PET-MAD-S 1.6 (machine-learned potential) gives ordered In₀.₅Ga₀.₅As₀.₇₅Sb₀.₂₅ (space group R3m, No. 160) a G_VRH of 28.95 GPa, a VRH Young's modulus of 73.89 GPa, an elastic stiffness coefficient c11 of 98.28 GPa, an elastic stiffness coefficient c12 of 35.38 GPa, an elastic stiffness coefficient c13 of 29.39 GPa and an elastic stiffness coefficient c33 of 111.0 GPa. PET-OMat-S (machine-learned potential) gives the (010) surface of ZrGe (space group Pnma) (3.9 Å film) a surface energy per unit area of 1.48 J/m². LDA gives PtNiGe2 (space group P21/m) a density of states N(E) averaged over approximately EF ± 0.2 eV of 0.353 states/eV per atom. r²SCAN gives a neutral gallium antisite on the palladium site (Ga_{Pd}) in LaPd₂Ga₃ (space group P6/mmm, No. 191) (36-atom simulation cell) a density of states N(E) averaged over approximately EF ± 0.4 eV of 0.356 states/eV per atom. GGA-PBE predicts that the (010) surface plane of ordered In₀.₅Ga₀.₂₅Al₀.₂₅P (space group Cm, No. 8) (film thickness 8.0 Å) has an electron affinity χ of 3.66 eV. EAM (force field) predicts that the (311) surface plane of copper (space group Fm3̄m, No. 225) (film thickness 10.7 Å) has a surface energy per unit area of 1.41 J/m². Experiment gives Cu (fcc, Fm-3m) a mean surface energy of 1.7 J/m². vdW-DF predicts that Ti₃IrSi₄ (space group Pm, No. 6) (remark: doubtful: it includes the strain energy of another functional's geometry) has a formation energy of -0.45 eV per atom. HSE06 gives the (110) surface plane of ordered CsGaBr₁.₅Cl₁.₅ (space group Fmm2, No. 42) (film thickness 15.0 Å) an electron affinity χ of 4.24 eV. GGA-PBEsol gives the (110) surface plane of B2 MgSc (space group Pm3̄m, No. 221) (film thickness 10.1 Å) a vacuum work function of 3.77 eV. GGA-PBEsol predicts that the (010) surface plane of ordered GeSe₀.₅Te₀.₅ (space group Cm, No. 8) (film thickness 6.1 Å) has an electron affinity χ of 4.33 eV. LDA predicts that a 2D form of α-tin monoxide (space group P4/nmm, No. 129) (3-layer slab) has an E_vac − E_VBM of 4.43 eV. In experiments on SnO (P4/nmm), the ionisation energy is 4.65 eV (film, p-type, measured in air, photoelectron spectroscopy in air). GGA-PBE predicts that Hf₃Nb₅C₈ (space group Amm2, No. 38) has a formation energy of -0.77 eV per atom. GGA-PBEsol gives the (110) surface plane of cubic sodium bismuthide (film thickness 8.1 Å) a vacuum work function of 3.54 eV. GGA-PBEsol gives the (110) surface of bcc Fe (space group Im-3m) (5.9 Å film) a spin polarisation near the Fermi level of -14.84 % and a largest single-site spin moment (m_max) of 2.512 μ_B. HSE06@PBE predicts that a 2D form of ordered MoS₁.₅Te₀.₅ (space group Cm, No. 8) (1-layer-thick film) (remark: doubtful) has an electron affinity χ of 4.17 eV. PW91 gives a neutral In vacancy in InAlAsP (space group Pmm2) (32-atom cell) (remark: doubtful: the moment doesn't fit the electron count, so bands are partly filled on this k-mesh) a total spin moment ms of the cell of 0.596 μ_B and a largest single-site spin moment (m_max) of 0.084 μ_B.